Computed values

With the RPA on a second structure type (on r2SCAN's orbitals), we obtain for Na1 P1 Sr1 [P4/nmm] (type: half-Heusler) a relative energy ΔE of the half-Heusler structure (RPA) of -4 meV/atom and a magnitude of the RPA total-energy difference relative to the half-Heusler phase of 4 meV/atom. Calculations on As1 Cd1 Na1 [Pnma] with the RPA on a second structure type (on r2SCAN's orbitals) yield a relative energy ΔE of the half-Heusler structure (RPA) of 45 meV/atom.